Calculated properties

With r²SCAN, we obtain for the (11-20) surface of GeSi3 (P3m1) (7.7 Å film, hydrogen-capped) (remark: doubtful: it includes the strain energy of another functional's geometry) an excess energy per unit surface area vs. the bulk and free H2 molecules of 0.197 J/m².

With revPBE, we obtain for diamond cubic Si (111) (12.6 Å film, hydrogen-capped) (remark: doubtful: it includes the strain energy of another functional's geometry) an excess energy per unit surface area vs. the bulk and free H2 molecules of 0.122 J/m².